compound & symmetry & method & cell volume per atom [Å3/atom] \\
\hline
Ca$_2$Sr$_2$SiGe & P-4m2 & SevenNet-0 (machine-learned potential) & 33.9 \\